crystal	symmetry	method	volume [Å³/atom]
Ni12Pt3Zn	P4/mmm	r2SCAN	11.7
Cs2CeCu2Se4	C2/m	r²SCAN+rVV10	27.6
OY4	Pm-3m	r2SCAN	25.0
BaNiO6Pu	C2/c	r²SCAN+U	15.4
InMg5Rh6	Immm	r2SCAN	15.1
AgCu2HO10S2	C2/m	r2SCAN	11.1
Nb2RuV	P4/mmm	r2SCAN	15.7
Se2Te2Ti3	C2/m	r2SCAN	22.8